We ran DD-PBE0 on HSE06 geometries on the silicon-titanium pair (SiZr–TiZr) in monoclinic ZrO2 (P21/c, monoclinic) (charge +1, spin 1/2, about C1 symmetry, nucleus: Zr with 7 O at 2.04 to 2.28 Å, 2.18 Å from the atom with the most spin) (remark: a lower, rearranged state exists) and found that its quadrupole coupling eQVzz/h of ⁹¹Zr is -31.0 MHz and its net spin on the atom (in its Voronoi cell) is -0.003 electrons.

When the lanthanum-scandium pair (LaZr–ScHf) in HfZrO4 (Pc, monoclinic) (polar orthorhombic phase, Hf and Zr in alternate (001) planes, charge -1, spin 1/2, about C1 symmetry, nucleus: Zr with 7 O at 2.03 to 2.28 Å, 2.09 Å from the atom with the most spin) is calculated with r2SCAN on HSE06 geometries (remark: this charge is never the stable one), the quadrupole coupling eQVzz/h of ⁹¹Zr is 38.2 MHz and the net spin on the atom (in its Voronoi cell) is -0.015 electrons.

We ran r2SCAN on HSE06 geometries on the fluorine-nitrogen pair (FO–NO) in zircon (ZrSiO4) (charge +1, spin 1/2, about Cs symmetry, nucleus: Zr with 6 O at 2.07 to 2.25 Å, 1 N at 2.22 Å and 1 F at 2.61 Å, 2.22 Å from the atom with the most spin) and found that its quadrupole coupling eQVzz/h of ⁹¹Zr is -48.1 MHz and its net spin on the atom (in its Voronoi cell) is -0.007 electrons.